First-principles data

Within r²SCAN+rVV10, C4H8MoNO3S2 in P2_1, no. 4 is found to have a mean N Bader volume of 11.6 Å^3, a mean H Bader volume of 5.7 Å^3, a mean Mo Bader volume of 12.7 Å^3, a mean C Bader volume of 7.3 Å^3, a mean O Bader volume of 16.8 Å^3 and a mean S Bader volume of 29.6 Å^3. Within DFT (r2SCAN), CaPtZnSi2 in I-4m2 is found to have a main component Vzz of the EFG tensor at Ca of 0.06 ×10²¹ V/m², an EFG asymmetry parameter η at the Ca site of 0.00, a magnitude of CQ(Ca) of 0.064 MHz, a Ca NQR frequency ν_NQR (highest line) of 0.014 MHz, a main component Vzz of the EFG tensor at Zn of -1.39 ×10²¹ V/m² and an EFG asymmetry parameter η at the Zn site of 0.00. BiIn2S4 in Imma, no. 74 was studied in r²SCAN+rVV10, where its reflectivity for light of wavelength 450 nm equals 28 %, its reflectivity for light of wavelength 550 nm equals 24 %, its reflectivity for light of wavelength 633 nm equals 22 % and its reflectivity for light of wavelength 650 nm equals 21 %. Within DFT (r2SCAN), Ag5Zn4Ga in P4/mmm, no. 123 is found to have a reflectivity for light of wavelength 450 nm of 67 %, a reflectivity for light of wavelength 550 nm of 71 %, a reflectivity for light of wavelength 633 nm of 74 % and a reflectivity for light of wavelength 650 nm of 75 %. Within r²SCAN+U, KTl2WF6 in P2_1/c, no. 14 is found to have an atomic volume of 19 Å^3/atom. Cu2PuCl8 in P-1, no. 2 was studied in r²SCAN+U+rVV10, where its main component Vzz of the EFG tensor at Cu equals -14.7 ×10²¹ V/m², its EFG asymmetry parameter η at the Cu site equals 0.17, its magnitude of CQ(Cu) equals 78.3 MHz and its Cu NQR frequency ν_NQR (highest line) equals 39.3 MHz. Within DFT (r2SCAN), YScSe3 in Cmcm, no. 63 is found to have a conduction-band density-of-states effective mass of 0.67 m_0, a NC (300 K) of 1.4e+19 cm^-3, an energy separation to the next conduction band of 0.53 eV, a mh of 0.53 m_0, a m*_DOS,h of 0.60 m_0 and an effective DOS Nv (T = 300 K) of 1.2e+19 cm^-3. SrAg2SnGe in I4mm, no. 107 was studied in DFT (r2SCAN), where its unscreened Drude plasma energy equals 5.30 eV, its minimum unscreened plasma energy over polarizations equals 4.80 eV, its lowest-energy plasmon equals 12.04 eV, its solar absorptivity of the opaque material equals 46 %, its fraction of daylight transmitted by a 10-nm-thick film equals 38 % and its width of the hyperbolic region equals 0.00 eV. Within r²SCAN+U, NiIn(BO3)2 in P-1, no. 2 is found to have an energy separation to the next valence band of the same spin of 0.27 eV. Within r²SCAN+rVV10, Na4PbSi2Se6 in C2, no. 5 is found to have a mean Na Bader volume of 9.7 Å^3, a mean Pb Bader volume of 26.2 Å^3, a mean Si Bader volume of 10.8 Å^3 and a mean Se Bader volume of 39.1 Å^3. FeCl2 (iron dichloride) in C2/m, no. 12 was studied in r²SCAN+U+rVV10, where its single-crystal elastic constant C44 equals 5.7 GPa, its single-crystal elastic constant C55 equals 6.8 GPa, its single-crystal elastic constant C66 equals 6.7 GPa, its single-crystal elastic constant C15 equals 1.4 GPa, its single-crystal elastic constant C25 equals -1.5 GPa and its single-crystal elastic constant C35 equals 0.0 GPa. Cr2P (dichromium phosphide) in P-62m, no. 189 was studied in DFT (r2SCAN), where its saturation magnetisation μ_0M_s equals 0.28 T and its spin polarisation P(EF) equals 57 %.